First-principles data

formula, space group, system, method, remark, result
monoclinic ZrO2, P21/c, "Mg on Zr's site next to Y on Zr's site, charge 0, spin 1/2, about C1 symmetry, nucleus: Zr with 7 O at 2.11 to 2.28 Å, 3.12 Å from the atom with the most spin", DD-PBE0 on HSE06 geometries, -, e²qQ/h (⁹¹Zr) -41.3 MHz; spin-up minus spin-down electron count in the atom's Voronoi cell -0.005 electrons
ordered Hf0.5Zr0.5O2, Pc, "La dopant on a Hf site neighboring an Al dopant on a Zr site (LaHf–AlZr), polar orthorhombic phase, Hf and Zr in alternate (001) planes, charge -1, spin 1/2, about C1 symmetry, nucleus: Zr with 7 O at 2.02 to 2.36 Å, 3.66 Å from the atom with the most spin", HSE, this charge is never the stable one, e²qQ/h (⁹¹Zr) -28.5 MHz; EFG asymmetry (Vxx − Vyy)/Vzz 0.48; spin-up minus spin-down electron count in the atom's Voronoi cell -0.001 electrons; Nd↑ − Nd↓ in the atom's PAW sphere -0.002 electrons